Simulation summary

Crystal  System  Functional  Remark  Result
amorphous SiO2 with 4.1 OH per nm²  band of the O-H stretch of weakly hydrogen-bonded OH bonded to Si (one mode per cell) at the reacting site after the step O-H* + SiMe3Cl → O-SiMe2Cl* + CH4, 1.5 nm² cell  DFT (PBEsol)  such values missed their lab check in r2SCAN+rVV10; one small patch, and a learned potential made the glass; the product may have lower forms  harmonic vibrational frequency 3356 cm^-1
Si(111) with each topmost Si atom capped by a single H  band of the rock of CH3 bonded to Si (mixed with the antisymmetric Si-C stretch of CH3 bonded to Si; the 2nd highest in wavenumber of 3 such; 2 modes per cell) at the reacting site after the step Si-H* + SiMe3(NMe2) → Si-SiMe3* + HNMe2, 1.2 nm² supercell  DFT (PBEsol)  the product may have lower forms  intensity-weighted mean harmonic frequency 725 cm^-1
monoclinic zirconium(IV) oxide  La–H defect pair (La_Zr–H_i), charge -2, C1 symmetry, local vibrational mode: the highest of 3  r2SCAN meta-GGA  -  harmonic frequency 1307 cm^-1; harmonic wavenumber for a supercell of 72 lattice sites with single-k-point sampling 1259 cm^-1; harmonic frequency with the defect's H replaced by D 942 cm^-1
hydroxylated α-Al2O3(0001), with 15.3 bridging OH per nm²  band of the bend of OH bonded to two Al (the 3rd highest in wavenumber of 3 such; one mode per cell) at the reacting site after the step O-H* + Hf(OMe)4 → O-Hf(OMe)3* + MeOH, 1.4 nm² cell  r²SCAN+rVV10  such values missed their lab check in r2SCAN+rVV10; the product may have lower forms  harmonic vibrational frequency 1014 cm^-1; harmonic frequency with H replaced by D 734 cm^-1